## hexagonal Ir2RuSi2 (#187)
r²SCAN results
calculated band gap: 0.00 eV